DFT results

* amorphous-phase InGaZnO4, Zn atom (neighbours O at 1.92 and 2.00 Å; nearest metal Zn at 2.74 Å; 1.84 Å from the defect) with the most spin in its sphere at an O vacancy (charge +1; the missing O was bonded to 1 Ga and 2 Zn; nearest metals Zn at 1.8 Å, Zn at 2.6 Å, Ga at 3.5 Å, Zn at 3.6 Å and Zn at 3.6 Å): DFT (r2SCAN) (remark: a learned potential made the glass; it may ionize in a larger cell; this form is never the stable one in HSE06) integrated s spin density within the atom's PAW sphere 0.155 electrons, p contribution to the atom's net spin in its projector augmented-wave (PAW) sphere 0.064 electrons, d component of the site-projected spin magnetisation (PAW sphere) -0.002 electrons
* amorphous In-Ga-Zn oxide (In:Ga:Zn = 2:3:1), In atom (neighbours O at 2.12, 2.16, 2.20, 2.27 and 2.45 Å; nearest metal Ga at 3.15 Å; 2.01 Å from the defect) with the most spin in its sphere at an O vacancy (charge +1; the missing O was bonded to 2 In and 2 Ga; nearest metals In at 2.0 Å, In at 2.4 Å, Ga at 2.4 Å, Ga at 2.7 Å and Zn at 3.1 Å): DFT (r2SCAN) (remark: a learned potential made the glass; it may ionize in a larger cell; this form is never the stable one in HSE06) integrated s spin density within the atom's PAW sphere 0.100 electrons, p contribution to the atom's net spin in its projector augmented-wave (PAW) sphere 0.061 electrons, d component of the site-projected spin magnetisation (PAW sphere) 0.005 electrons